DFT results

Task: estimate the PBEsol result for O4SSe3Th4 (space group I4mm, No. 107) (remark: doubtful).
Answer: mean electronic relative permittivity 8.359 and long-wavelength refractive index (mean over directions) 2.891

Task: estimate the LDA result for Cd4OS3 (space group Pm-3m, No. 221).
Answer: volume 18 Å³ per atom

Task: estimate the AM05 result for a HfS4Sn(0 1 0) slab (space group Pc, No. 7) (18.9 Å thick film).
Answer: ionization potential 5.9 eV

Task: estimate the WC result for Mo6N8TiV (space group P-3m1, No. 164) (remark: doubtful: it includes the strain energy of another functional's geometry).
Answer: energy of mixing from TiMo3N4 and VMo3N4 in the P63/mmc structure -0.432 meV/atom